Computed values

monoclinic Pb2SnMgTe4 (C2/m, #12) by DFT-HSE06 -> calculated minimum direct band gap 1.002 eV